First-principles data

r2SCAN+rVV10 predicts that Mo2WCo3AlGe2 [Pm] has a calculated band-gap energy of 0.0 eV.